Calculated properties

Crystal, Symmetry, Case, Functional, Remark, Electron affinity [eV]
Cs2AgFeCl6, Fm-3m, "(110) surface, 7.1 Å film", r2SCAN meta-GGA, not the ground state, 5.32